{"compound": "TiCrGaC (titanium chromium gallium carbide)", "space_group": "P-3m1, #164", "method": "r²SCAN", "mean Bader charge on titanium atoms [e]": 1.51, "mean Bader charge on chromium atoms [e]": 1.06, "mean Bader charge on gallium atoms [e]": -0.73, "mean Bader charge on carbon atoms [e]": -1.84}